First-principles data

r2SCAN gives Ta$_5$Ag in No. 10 a density of states within about 0.4 eV of the Fermi level of 0.963 states/eV per atom and a highest zone-centre vibration of the computed cell of 178.0 cm⁻¹.

MACE-MPA-0 (machine-learned potential) gives CoPtAl$_5$ in No. 8 a bulk modulus of 118 GPa.

PET-MAD-S 1.6 (machine-learned potential) predicts that Fr$_4$Br$_3$I in No. 65 (remark: doubtful: it relaxed to a cell whose proportions differ from the given one's by over 8%; without LO-TO splitting) has a highest zone-center phonon of 68 cm⁻¹.

r2SCAN predicts that NbNiSi in P63mc has a density of states within about 0.2 eV of the Fermi level of 0.584 states/eV per atom, a Drude plasma energy (mean over directions) of 2.483 eV, a Drude plasma energy (in the basal plane) of 1.563 eV, a Drude plasma energy (along c) of 3.689 eV, a resistivity times mean free path, ρλ (mean over directions) of 20.07 10⁻¹⁶ Ω m² and a resistivity times mean free path, ρλ (in the basal plane) of 47.88 10⁻¹⁶ Ω m².

PBEsol gives CdSnSb$_2$ in No. 122 (biaxially strained by -2.4% in the (100) plane) (remark: without LO-TO splitting) a highest zone-center phonon of 183 cm⁻¹.

r2SCAN predicts that BaLi$_2$HfSe$_3$S in No. 8 (remark: without LO-TO splitting) has a highest zone-center phonon of 361 cm⁻¹.

PET-OMat-S (machine-learned potential) predicts that Y$_2$Mn$_3$FeAl$_4$C$_2$ in No. 69 has a formation energy of -0.37 eV per atom.

mBEEF gives CaHfPt$_2$Al in No. 119 a formation energy of -1.09 eV per atom.

r2SCAN gives CaZn$_2$AlSi in No. 119 a resistivity from phonons at 300 K (in the basal plane) of 7.833 μΩ cm, a resistivity from phonons at 300 K (along c) of 71.99 μΩ cm, an electron-phonon coupling constant λ of 0.236 and an electrons' mean free path at 300 K of 19.26 nm.

PBEsol predicts that Hf$_2$N$_2$S in No. 139 has an elastic constant C13 of 103.5 GPa, an elastic constant C33 of 246.6 GPa, an elastic constant C44 of 8.51 GPa and a Poisson's ratio (Hill average) of 0.394.

PET-OMat-S (machine-learned potential) predicts that NdCuP2 in I-4m2 has a lowest optical phonon at the zone centre (negative if imaginary) of 94.83 cm⁻¹.

SevenNet-0 (machine-learned potential) gives Pt4Cu3 in R3 a bulk modulus of 184 GPa.

HSE06 gives Hg2Zn4S5Se in R3m (+2% biaxial strain in the (0001) plane, other dimensions held) a mean distance to the nearest neighbour of 2.408 Å, a shortest distance from Se to its first shell of neighbours of 2.486 Å and a longest distance from Se to its first shell of neighbours of 2.661 Å.

HISS predicts that ScZrCoZn in P4mm has a magnetic moment of 0.23 μB per atom.

HISS gives Cd2ZnSeTe2 in Cmc21 a volume of 30.3 Å³ per atom.

HSE06 predicts that CsMgBeF$_5$ in No. 1 has a formation energy of -3.36 eV per atom.